First-principles data

ordered Ga0.8Al0.2As (No. 160), In_Ga defect (site 1 of 4), 1 in 12 / PBE (remark: doubtful) / substitution energy 0.30 eV
ordered Sc0.25Al0.75N (No. 25), Pb_Al defect (site 2 of 2), 1 in 12 / r²SCAN (remark: doubtful: it includes the strain energy of another functional's geometry) / substitution energy 6.34 eV
AgGaSeS (No. 81), Hg_Ga defect (next to 4 S), 1 in 8 / PBEsol / substitution energy 2.12 eV
ordered Zr0.5Ti0.5H (No. 47), Mn_Ti defect, 1 in 8 / r²SCAN / substitution energy 0.65 eV
post-perovskite CaIrO3, N_O defect (5-fold site), 1 in 18 / PBEsol (remark: doubtful) / substitution energy 2.74 eV
NbW2MoSe8 (niobium tungsten molybdenum selenide) (No. 25), S_Se defect (next to 2 Mo and 1 W), 1 in 16 / r²SCAN (remark: doubtful: it includes the strain energy of another functional's geometry) / substitution energy -0.36 eV
Ga4TeSe2S (No. 156), Hg_Ga defect (site 2 of 4), 1 in 16 / LDA (remark: doubtful: it includes the strain energy of another functional's geometry) / substitution energy 1.00 eV
ZrVC2 (zirconium vanadium carbide) (No. 123), P_C defect (next to 4 V and 2 Zr), 1 in 16 / PBE (remark: doubtful: it includes the strain energy of another functional's geometry) / substitution energy -0.17 eV
Nb3CN2 (No. 187), O_C defect, 1 in 4 / PBE (remark: doubtful: it includes the strain energy of another functional's geometry) / substitution energy -3.60 eV
Ba2SrZr2SnO9 (No. 65), F_O defect (site 2 of 4), 1 in 18 / PBE / substitution energy 0.66 eV
Ti3VAl2C2 (titanium vanadium aluminum carbide) (No. 156), Mn_Ti defect (site 3 of 3), 1 in 12 / r²SCAN / substitution energy 1.45 eV
cinnabar (HgS) (P3221), Sb substituting for S, 1 in 12 / SCAN (remark: doubtful: it includes the strain energy of another functional's geometry) / substitution energy 1.28 eV